Simulation summary

- cubic GeV4S8: DFT (r2SCAN) field gradient Vzz (Ge) 0.29 ×10²¹ V/m², field gradient's asymmetry (Ge) 0.00, quadrupole coupling size (Ge) 1.37 MHz, highest NQR line (Ge) 0.228 MHz, field gradient Vzz (V) -1.99 ×10²¹ V/m², field gradient's asymmetry (V) 0.39
- TlGdCu2F8 (space group I422): DFT (r2SCAN) hole mass (in the ab plane) 9.1 m_e, hole mass (along c) 7.4 m_e
- AuVI6 (space group C2/m): r2SCAN+U+rVV10 nearest neighbours (Au–I) 2.68 Å, nearest neighbours (V–I) 2.70 Å
- VMo2NiP4 (space group P-3m1): DFT (r2SCAN) volume 13.8 Å³ per atom